DFT (r2SCAN) predicts that a (110) slab of Al<sub>2</sub>CuNi in P4/mmm, no. 123 (6.1 Å film) has a work function of 4.81 eV.